DFT (PBEsol) predicts that a CuPt-ordered InAlP2(11-20) slab (8.0 Å film) has an average nearest-neighbor distance of 2.389 Å, a height difference between the highest and lowest nuclei in the film of 6.755 Å and a smallest interatomic separation of 2.336 Å. DFT (PBEsol) predicts that a GaAl2P3(11-20) slab (P3m1, trigonal) (5.8 Å film) has an average nearest-neighbor distance of 2.339 Å, a height difference between the highest and lowest nuclei in the film of 4.264 Å and a smallest interatomic separation of 2.318 Å. DFT (PBE) gives an In3Al2P3As2(11-20) slab (R3m, rhombohedral) (4.1 Å film) an average nearest-neighbor distance of 2.441 Å, a height difference between the highest and lowest nuclei in the film of 2.970 Å and a smallest interatomic separation of 2.307 Å. DFT (PBE) gives a LiFeAs(100) slab (P4/nmm, tetragonal) (7.6 Å film) an average nearest-neighbor distance of 2.411 Å, a height difference between the highest and lowest nuclei in the film of 5.878 Å and a smallest interatomic separation of 2.311 Å.